First-principles data

* H2 adsorbed on Ru(0001) precovered with 1.9 Me-amd per nm², 1.59 nm² cell, Me-amd: N,N'-dimethylacetamidinate: rev-vdW-DF2 minimum bond length from adsorbed-species hydrogen to surface ruthenium 1.71 Å, H–H bond length in the adsorbate 0.98 Å